HSE06 predicts that Bi2O2Te in I4/mmm, #139 has a calculated band gap of 0.34 eV.